[r²SCAN+rVV10] Ge2Te in Cmcm: ΔEf = 0.01 eV atom⁻¹
[HSE] CuSbTeSe in Pnma: calculated bandgap = 1.14 eV
[r²SCAN+rVV10] Rb2TeS2(011) surface in #36: γ_surf = 0.34 J/m²
[r²SCAN+rVV10] Zn4TeSe3 in #215: cell volume per atom = 23.8 Å3/atom